First-principles data

formula, space group, theory, formation energy from the elements [eV per atom]
FeRhIr3B3, "Pmmm, No. 47", DFT-r2SCAN, -0.27
Rb2SrRu2O7, I4/mmm, DFT-r2SCAN, -1.71
C24H26Cd2N4O10, "P-1, No. 2", r²SCAN+rVV10, -0.44
ScZnIn, "P63mc, No. 186", DFT-r2SCAN, -0.48
FeIrS4, P21/c, DFT-r2SCAN, -0.44
infinite-layer CaCuO2, -, r²SCAN+U, -2.05
NiP2Se6, C2, r²SCAN+rVV10, -0.13
Li4PbPtO6, C2, DFT-r2SCAN, -1.55
SrCoHf2N4, "Cmcm, No. 63", DFT-r2SCAN, -1.38
Nb4V3Rh, "P4/mmm, No. 123", DFT-r2SCAN, -0.14
AgCo2GaF8, "C2/m, No. 12", r²SCAN+U, -2.29
MoFeAl, "I4mm, No. 107", DFT-r2SCAN, -0.12
Tl3MnIn3I8, R-3m, r²SCAN+U+rVV10, -0.61
ScCu8, "I4/mmm, No. 139", DFT-r2SCAN, -0.02
C5H6ClN3O2, "P-1, No. 2", r²SCAN+rVV10, -0.14
Y3Pt2Si2, Cmcm, DFT-r2SCAN, -1.19
Pb4P6N12S, "I-43m, No. 217", DFT-r2SCAN, -0.39
LaCo4Al, "Cmmm, No. 65", DFT-r2SCAN, -0.13
LaIrAl, "Pnma, No. 62", DFT-r2SCAN, -0.89
VPdAu, "C2/c, No. 15", DFT-r2SCAN, -0.20
Ta4GeC2N, "P-6m2, No. 187", DFT-r2SCAN, -0.69
CsCdP, P4/nmm, r²SCAN+rVV10, -0.49
ZrNi6Sn, "P4/mmm, No. 123", DFT-r2SCAN, -0.28
Ce2SiCl2, "R-3m, No. 166", r²SCAN+rVV10, -1.78
FrKS, "P4/nmm, No. 129", r²SCAN+rVV10, -1.25
Y3ScS6, "R-3, No. 148", DFT-r2SCAN, -2.34
Au2Bi3, "C2/c, No. 15", r²SCAN+rVV10, 0.06
MoSb2, "Cmc21, No. 36", DFT-r2SCAN, 0.08
LiEr2(SO4)2F3, "Pbcn, No. 60", DFT-r2SCAN, -2.84
ScFeGa, "Imma, No. 74", DFT-r2SCAN, -0.42
SrMg2Ag9, "R-3m, No. 166", DFT-r2SCAN, -0.12
cubic Cu2O(SeO3), -, r²SCAN+U, -0.86